- ScB₅N₆ in P-6m2, hexagonal: r2SCAN+D3(BJ) theoretical energy band gap 0.00 eV